DFT results

Task: estimate the PBEsol+D3 result for orthorhombic Al3PAs2 in Cmc21, no. 36.
Answer: hole effective mass mh* harmonically averaged over directions 0.341 m_0

Q: What does r2SCAN give for rhombohedral ZnIn2SiO6 in R3, no. 146?
A: The hole effective mass mh* harmonically averaged over directions is 2.154 m_0.

Q: What does BLYP give for BaPbF6 in R-3 (remark: doubtful)?
A: The hole effective mass mh* harmonically averaged over directions is 4.541 m_0.

Q: What does TM give for rhombohedral TlS3Cl in R3m, no. 160 (remark: doubtful)?
A: The hole effective mass mh* harmonically averaged over directions is 3.428 m_0.

Task: estimate the PBEsol result for monoclinic Cs2ThBr2I4 in C2/m, no. 12 (remark: doubtful).
Answer: hole effective mass mh* harmonically averaged over directions 1.397 m_0

Task: estimate the WC result for tetragonal K2MgSnTe4 in I-42m, no. 121.
Answer: hole effective mass mh* harmonically averaged over directions 0.627 m_0

Task: estimate the r2SCAN+rVV10 result for CsPbInCl6 in P312 (remark: doubtful).
Answer: hole effective mass mh* harmonically averaged over directions 7.407 m_0

Q: What does LDA give for InGaAl2As2Sb2 in P2 (remark: doubtful: the gap is so narrow that the bands may be inverted)?
A: The hole effective mass mh* harmonically averaged over directions is 0.108 m_0.

Q: What does PBEsol give for monoclinic KNa2PO3S in Cm, no. 8 (remark: doubtful)?
A: The hole effective mass mh* harmonically averaged over directions is 3.532 m_0.

Task: estimate the HSE06 result for monoclinic CsRb2K2H5 in C2/m, no. 12 (remark: doubtful).
Answer: hole effective mass mh* harmonically averaged over directions 0.953 m_0

Task: estimate the PBEsol result for cubic CsRbKSb in F-43m, no. 216 (remark: doubtful).
Answer: hole effective mass mh* harmonically averaged over directions 0.705 m_0

Q: What does r2SCAN give for trigonal lithium hexafluorobismuthate in P312, no. 149 (remark: doubtful)?
A: The hole effective mass mh* harmonically averaged over directions is 3.712 m_0.

Task: estimate the r2SCAN+D3(BJ)-ATM result for monoclinic Ba4Au2AsP in P2/m, no. 10 (remark: doubtful).
Answer: hole effective mass mh* harmonically averaged over directions 1.029 m_0

Q: What does PBEsol give for monoclinic CuGaTeS in Cc, no. 9?
A: The hole effective mass mh* harmonically averaged over directions is 0.221 m_0, the shear modulus (VRH average) is 31.52 GPa, the polycrystalline Young's modulus (Hill) is 82.11 GPa, the highest Γ-point phonon frequency of the simulation cell is 322.1 cm⁻¹, the alloy formation enthalpy from the I-42d parent compounds CuGaS2 and CuGaTe2 is 32.38 meV per atom and the Poisson's ratio (Voigt–Reuss–Hill average) is 0.303.

Q: What does rVV10 give for orthorhombic InAlTe3 in Cmc21, no. 36 (remark: doubtful: the gap is so narrow that the bands may be inverted)?
A: The hole effective mass mh* harmonically averaged over directions is 0.443 m_0.

Task: estimate the TASK result for orthorhombic Sn2GeSiO8 in Cmmm, no. 65.
Answer: hole effective mass mh* harmonically averaged over directions 1.441 m_0

Task: estimate the r2SCAN result for rhombohedral In3Ga4P4As3 in R3m, no. 160.
Answer: hole effective mass mh* harmonically averaged over directions 0.174 m_0

Task: estimate the r2SCAN result for tetragonal MgB2GeN4 in I-42m, no. 121 (remark: doubtful).
Answer: hole effective mass mh* harmonically averaged over directions 0.682 m_0

Task: estimate the PBEsol result for Al4P2AsSb in Pmm2.
Answer: hole effective mass mh* harmonically averaged over directions 0.360 m_0, shear modulus (VRH average) 38.86 GPa, polycrystalline Young's modulus (Hill) 98.99 GPa, highest Γ-point phonon frequency of the simulation cell 399.0 cm⁻¹, Poisson's ratio (Voigt–Reuss–Hill average) 0.274 and Vickers hardness (empirical model) 5.868 GPa

Task: estimate the GLLB-SC result for SrCa2PbTe2Se2 in P2/m (remark: doubtful).
Answer: hole effective mass mh* harmonically averaged over directions 1.153 m_0

Q: What does r2SCAN give for rhombohedral Na4SrAs2 in R-3m, no. 166?
A: The hole effective mass mh* harmonically averaged over directions is 0.623 m_0.

Q: What does TASK give for GaAl3P3Sb in Amm2?
A: The hole effective mass mh* harmonically averaged over directions is 0.286 m_0.

Task: estimate the HSE06 result for tetragonal BaSr3Cl4I4 in I4mm, no. 107 (remark: doubtful).
Answer: hole effective mass mh* harmonically averaged over directions 0.631 m_0

Q: What does r2SCAN give for monoclinic BaCaAg2AsP in C2/m, no. 12?
A: The hole effective mass mh* harmonically averaged over directions is 0.093 m_0, the highest Γ-point phonon frequency of the simulation cell is 266.1 cm⁻¹ and the alloy formation enthalpy from the P-3m1 parent compounds BaCaAg2As2 and BaCaAg2P2 is 1.418 meV per atom.